Computed values

Crystal; Symmetry; System; Functional; Calculated band-gap energy [eV]
BaCu2SiS3Se; P1; keeping the BaCu2GeS3Se lattice; HSE06; 2.5